Simulation summary

With revTPSS, we obtain for Al3Cu3Pt2 (space group P-62m) (on the lattice of Ni2Cu3Al3) a density of states within about 0.2 eV of the Fermi level of 0.248 states/eV per atom.
Calculations on CdNaKSiS2Se2 (space group P1) with r²SCAN (remark: without LO-TO splitting) yield a highest zone-center phonon of 531 cm⁻¹.